Simulation summary

We ran r2SCAN+rVV10 with HSE06 band edges on a missing F atom in C32H28F6N8O4Zn (space group P-1) (2i site at (0.5, 1.0, 0.66), in equilibrium with the host's decomposition products) and found that its ΔHf (EF = E_VBM + Eg/2) is 0.69 eV.